{"compound": "cluster of 4 Pd atoms on a single layer of 1T-PtSe2", "system": "most stable structure that is 3D or stands on the surface", "method": "r2SCAN+rVV10", "shortest Pd-Pd internuclear distance in the cluster [angstrom]": 2.60, "minimum distance to surface Se atoms [angstrom]": 2.40, "net Bader charge of the cluster [e]": 0.18, "Hirshfeld net spin population N↑ − N↓ of the cluster [μ_B]": 0.0, "cluster adhesion energy referenced to the unrelaxed gas-phase cluster in its supported shape (positive means bound) [eV]": 5.30}